La4Y2C3Se3 [C2/m, No. 12] was studied in PET-OMat-S (machine-learned potential), where its formation energy equals -1.07 eV atom⁻¹.
La3BiO3 [C2/m, No. 12] was studied in DFT-PBEsol, where its volume per atom equals 21.8 Å³ per atom.
AgCl (110) [P4_2/mnm, No. 136] (d_slab = 7.5 Å) was studied in DFT-HSE06 (remark: doubtful: the cells may differ in a second way, such as a distortion that only some of them made, so their differences needn't come from the stated change), where its theoretical minimum vertical band gap equals 3.343 eV. Experiment gives bulk AgCl (phase not stated) a smallest direct gap of 5.46 eV (4.2 K, exciton peak plus binding energy, optical absorption).
Within PBEsol+DMFT, the (100) surface of AgSnMnTe3 [P21/m] (15.1 Å film) is found to have a largest paramagnetic-state d-shell local moment at long times of 3.856 μ_B and a maximum instantaneous local moment of a d shell of 3.962 μ_B.
TiCo2NiSi5 [P3m1, No. 156] was studied in DFT-PBEsol, where its a-axis lattice constant equals 3.804 angstrom and its lattice constant c equals 9.417 angstrom.
MnV2Co6Ge3 [Immm] was studied in r²SCAN+rVV10 (remark: doubtful: it includes the strain energy of another functional's geometry), where its alloy formation enthalpy from the Fm-3m parent compounds MnCo2Ge and VCo2Ge equals -20.61 meV per atom.
Within DFT-r2SCAN, a neutral silver-on-tin antisite defect in BaAgSn [P4/nmm, No. 129] (24-site supercell) is found to have a N(E) within ~0.4 eV of EF of 0.540 states/eV per atom.
Within rVV10, a free-standing 2D crystal of Cu2CrS4 [I-42m, No. 121] (3-layer) is found to have an E_vac − E_CBM of 5.28 eV.